Computed values

At the DFT-HSE06 level, a neutral Li-on-Ru antisite in LiSc2RuO6 (lithium scandium ruthenium oxide) in P2_1/c (40 atoms per supercell, pure elements as reference) (remark: not the ground state; doubtful: it includes the strain energy of another functional's geometry) shows a ΔE_f of 6.41 eV.